Formula & Space group & Functional & Vickers hardness (empirical model) [GPa] & Longitudinal acoustic velocity (polycrystalline average) [km s⁻¹] & Polycrystalline transverse sound velocity [km s⁻¹] & θ$_D$ from the mean sound velocity [K] & measured \\
\hline
zinc-blende indium(III) antimonide & - & LDA & 3.371 & 3.619 & 1.958 & 201.3 & microindentation hardness = 225 kgf/mm² (zinc blende, 20 g load, PMT-3 microhardness tester), longitudinal speed of sound = 3.66 km/s (298 K), transverse speed of sound = 1.91 km/s (293 K), Debye temperature = 206 K (calorimetric) \\
cubic Al$_4$PN$_3$ & P-43m & PBE & 12.69 & 9.449 & 5.362 & 757.9 & - \\
cubic Sn$_4$C$_3$Ge & P-43m & LDA & 8.996 & 5.312 & 2.995 & 376.9 & - \\
α-tin & - & PBE & 3.114 & 3.445 & 1.964 & 195.2 & Debye temperature = 210 K (gray, calorimetric, low-temperature limit); Sn (I41/amd): transverse speed of sound = 1.67 km/s (293 K, isotropic solid); Sn (body-centred tetragonal, I41/amd): Knoop hardness = 7 kgf/mm²; Sn (white, I41/amd): longitudinal speed of sound = 3.3 km/s (298 K) \\